Computed values

Pt4Ni3PdAu4Ga4 [I4mm] by PET-OMat-S (machine-learned potential) → compression modulus 161 GPa
MgPb2I6 [C2/m] by rVV10 → compression modulus 17 GPa
Na3LaCl6 [R-3] by GGA-PBEsol → compression modulus 20 GPa
VMnCoPt [P-1] by MACE-MPA-0 (machine-learned potential) → compression modulus 179 GPa
Cs3CrF6 [Fm-3m] by PET-OMat-S (machine-learned potential) → compression modulus 30 GPa
Fe3Co8Pd2 [C2/m] by EAM (force field) → compression modulus 161 GPa
Au3Ag2 [P4/m] by PET-OMAD-S (machine-learned potential) → compression modulus 137 GPa
FeIrCo4 [Pmmm] by SevenNet-l3i5 (machine-learned potential) (remark: not the ground state) → compression modulus 186 GPa
Ta3Nb4C2N5 [P3m1] by PET-OMat-S (machine-learned potential) → compression modulus 309 GPa
CdZn3S3Te [Cm] by GGA-PBEsol → compression modulus 61 GPa
RuCo2NiRh2Al6 [Pmm2] by r²SCAN → compression modulus 202 GPa
Pb2Zr3O8 [C2/m] by r²SCAN → compression modulus 70 GPa